Calculations on an iron-for-aluminum substitution (Fe_Al) in AlRu (Pm-3m, no. 221) with r²SCAN (remark: not checked against measurements) yield a formation energy above that of the most favorable Fe site, at the Ru-rich extreme where the formation energy of a native defect falls to zero of 0.00 eV, a formation energy above that of the most favorable Fe site, at the Al-rich extreme where the formation energy of a native defect falls to zero of 0.81 eV and a formation energy above that of the most favorable Fe site, for chemical potentials at the middle of their allowed range of 0.00 eV.

Calculations on a 180° wall with an (100) wall plane in the polar o-phase (Pca2_1) of Hf0.5Zr0.5O2 (with the tetragonal pattern kept and the polar layers shifted by half a cell, cations ordered in planes that alternate along c, at -2% biaxial strain across the polar axis) with r2SCAN+rVV10 yield an avg. Hf bond length, mid-domain of 2.126 angstrom, an avg. Zr bond length, mid-domain of 2.142 angstrom, a mean bond length d_av of Hf in the domain-wall layer of 2.163 angstrom, a mean bond length d_av of Zr in the domain-wall layer of 2.177 angstrom, a mean Hf bond length at the transition state for domain-wall motion of 2.178 angstrom and a mean Zr bond length at the transition state for domain-wall motion of 2.187 angstrom.

Calculations on the process HF + Si(NH2)3(NHSiH3) → SiH3(NH2) + SiF(NH2)3 in the aqueous phase (in pure water, 1 M undissociated molecules, continuum solvation only) with ωB97M-V/C-PCM//B3LYP-D4 (remark: checked against only a few measurements) yield a ΔG at 25 °C of -86.6 kJ/mol.

With ωB97M-V//ωB97X-D3(BJ), we obtain for the gas-phase ion-pair formation e⁻ + GaMe2(OEt) → GaMe(OEt)⁺ + CH3⁻ + e⁻ (remark: not checked against measurements) an E_th (thermochemical, 0 K) of 9.55 eV.

With harmonic transition-state theory on r2SCAN+rVV10//rev-vdW-DF2, we obtain for the reaction Rh(chd)* → Rh(cyclo[CH2CHCHCHCHCH])* + H* on Rh(211) (chd: 1,3-cyclohexadiene) (remark: the same calculation in rev-vdW-DF2 missed its lab check on barriers; the slab's lower magnetic state isn't used) a log₁₀ of the forward rate constant k_f (s⁻¹) at 200 °C of 10.9, a log₁₀ of the forward rate constant k_f (s⁻¹) at 300 °C of 11.2, a log₁₀ of the forward rate constant k_f (s⁻¹) at 400 °C of 11.5 and a common logarithm of the rate constant of the back reaction in s⁻¹ per site, at 300 °C and unit coverages of 5.7.

With r2SCAN+rVV10, we obtain for the reaction Ru(chd)(CO)3 → Ru(chd)(CO)2* + CO (neutral ligand's displacement; chd = 1,3-cyclohexadiene) on α-cristobalite SiO2(101) with 4.9 single silanols per nm² (1.63 nm² cell) a zero-point vibrational contribution to the activation energy out of the adsorbed precursor state of -0.06 eV, a ZPE correction to the apparent activation barrier, measured from the separated reactants of -0.06 eV, a ZPE shift of the initial-state adsorption energy (before reaction) of 0.00 eV and a zero-point energy correction to the reaction energy from the separated reactants to the separated products of -0.08 eV.

With rev-vdW-DF2, we obtain for the surface reaction HCOOH(ads) → COOH(ads) + H(ads) on Ru(0001) precovered with 1.9 ethylcyclopentadienyl groups per nm² (supercell area of 1.59 nm²) (remark: this method missed its lab check on clean surfaces' barriers; any barrier to entering the layer is left out) an apparent activation barrier, referenced to the gas-phase reactant of -0.43 eV.

Calculations on the Mo monomer on Co(0001) with a quarter of the first-layer atoms replaced by In with transition-state theory on RPBE (remark: not checked against measurements; the adatom is metastable, as it's lower once it enters or rearranges the surface; the added element's arrangement is assumed) yield a per-path rate constant for hopping in the lowest-barrier direction at 25 °C of 0.00052 s⁻¹, a per-path rate constant for hopping in the lowest-barrier direction at 100 °C of 0.72 s⁻¹, a per-path rate constant for hopping in the lowest-barrier direction at 250 °C of 2700 s⁻¹ and a per-path rate constant for hopping in the lowest-barrier direction at 400 °C of 260000 s⁻¹.